the Heusler Co2MnSi (110) surface (Fm-3m) (t_film = 5.9 Å) was studied in PBE, where its average DOS within approximately ±0.2 eV of the Fermi level equals 0.834 states/eV per atom, its spin polarisation near the Fermi level equals 9.01 % and its largest single-site spin moment (m_max) equals 3.319 μ_B.
Cd6TeSSe4 (Cm) was studied in r²SCAN, where its crystal density equals 5.430 g/cc, its mean nearest-neighbor separation equals 2.634 Å, its a-axis length equals 22.63 Å, its cell parameter along the b axis equals 4.365 Å, its unit cell dimension c equals 7.121 Å and its lattice parameter β (conventional cell) equals 90.01 degrees.